Computed values

rhombohedral BaCrF6 in R-3m, biaxial ε∥ = -0.5%, (0001) plane by MACE-MPA-0 (machine-learned potential) → lowest optical phonon at the zone centre (negative if imaginary) 41.18 cm⁻¹
orthorhombic V5Cu in Cmmm by PET-MAD-S 1.6 (machine-learned potential) → lowest optical phonon at the zone centre (negative if imaginary) 152.4 cm⁻¹
hexagonal WC, biaxial ε∥ = -3%, (11-20) plane by HSE → lowest optical phonon at the zone centre (negative if imaginary) 671.4 cm⁻¹
Cl3F in Cmc21, at 8 GPa by HSE06+D3 → lowest optical phonon at the zone centre (negative if imaginary) -30.46 cm⁻¹
B2 NiMn, +1.5% [111] uniaxial strain by HISS → lowest optical phonon at the zone centre (negative if imaginary) 244.8 cm⁻¹
CaLaRu2Sn2 in P4mm, +3% biaxial strain in the (001) plane by r²SCAN → lowest optical phonon at the zone centre (negative if imaginary) 73.42 cm⁻¹
tetragonal Ca4SbTe2Cl in I4/mmm by GGA-PBEsol → lowest optical phonon at the zone centre (negative if imaginary) 34.17 cm⁻¹
tetragonal Cs2PbCl2At2 in I4/mmm, -2% [110] uniaxial strain by GGA-PBEsol → lowest optical phonon at the zone centre (negative if imaginary) 19.17 cm⁻¹, mean electronic relative permittivity 4.164, long-wavelength refractive index (mean over directions) 2.041
tetragonal BaCo2SbAs in I4mm by HSE (remark: doubtful: the cells may be in different spin or electronic states, so their differences needn't come from the stated change) → lowest optical phonon at the zone centre (negative if imaginary) 93.14 cm⁻¹
tetragonal Li5Pt in P4/mmm by GGA-PBEsol → lowest optical phonon at the zone centre (negative if imaginary) 99.80 cm⁻¹
orthorhombic NbIr2 in Cmcm by GGA-PBEsol → lowest optical phonon at the zone centre (negative if imaginary) 123.3 cm⁻¹, electron-phonon coupling constant λ 0.586, electrons' mean free path at 300 K 3.741 nm
orthorhombic Ca3MgO4 in Cmmm, +1.6% [001] uniaxial strain by r2SCAN+D3(BJ) → lowest optical phonon at the zone centre (negative if imaginary) 121.5 cm⁻¹, mean electronic relative permittivity 3.479, long-wavelength refractive index (mean over directions) 1.865
tetragonal Cs2MgCl4 in I4/mmm by r²SCAN → lowest optical phonon at the zone centre (negative if imaginary) 49.68 cm⁻¹, mean lattice thermal conductivity at 300 K 1.189 W/(m K), lattice thermal conductivity across the c axis at 300 K 1.410 W/(m K), lattice thermal conductivity along the c axis at 300 K 0.747 W/(m K), mean lattice thermal conductivity at 300 K with a single isotope of each element 1.198 W/(m K)
rhombohedral MoB2 by r²SCAN → lowest optical phonon at the zone centre (negative if imaginary) 192.7 cm⁻¹
Bi2O2Se in I4/mmm, +4.5% shear strain between [001] and [110] by r²SCAN → lowest optical phonon at the zone centre (negative if imaginary) 24.26 cm⁻¹
hexagonal TaSnSe2 in P-6m2 by HSE → lowest optical phonon at the zone centre (negative if imaginary) 32.07 cm⁻¹